Simulation summary

Task: estimate the PBEsol result for rhombohedral lithium aluminum selenide [R3m, #160].
Answer: formation energy -0.9 eV per atom

Task: estimate the BEEF-vdW result for tetragonal AuUSb2 [P4/nmm, #129] (remark: not the ground state).
Answer: formation energy -0.3 eV per atom

Q: What does SevenNet-l3i5 (machine-learned potential) give for trigonal IrPb6O [P-31m, #162]?
A: The formation energy is -0.1 eV per atom.

Task: estimate the PBEsol+D4+SOC result for hexagonal Sb3Te4 [P6_3/m, #176] (remark: doubtful: it includes the strain energy of another functional's geometry).
Answer: formation energy 0.1 eV per atom

Q: What does r2SCAN give for tetragonal AlCuAg2S4 [I-4, #82]?
A: The formation energy is -0.5 eV per atom.

Task: estimate the PET-MAD-S 1.6 (machine-learned potential) result for rhombohedral Cd2Sn3SeTe4 [R3m, #160].
Answer: formation energy -0.4 eV per atom

Task: estimate the r²SCAN+D3(BJ) result for rhombohedral TaHf3Se8 [R-3m, #166].
Answer: formation energy -1.4 eV per atom

Task: estimate the SevenNet-l3i5 (machine-learned potential) result for rhombohedral Cu2Co3Ti2 [R3m, #160].
Answer: formation energy 0.0 eV per atom

Q: What does MS-B86bl give for cubic IrMoTaV [F-43m, #216]?
A: The formation energy is -0.4 eV per atom.

Q: What does PBEsol give for monoclinic Bi5Sn2Ba4 [P2/m, #10]?
A: The formation energy is -0.7 eV per atom.

Q: What does PBEsol give for orthorhombic Ba4SrMgN2Bi2 [Cmmm, #65]?
A: The formation energy is -0.8 eV per atom.

Q: What does PET-OMAD-S (machine-learned potential) give for orthorhombic MgAg2SiS4 [Pmn2_1, #31]?
A: The formation energy is -0.7 eV per atom.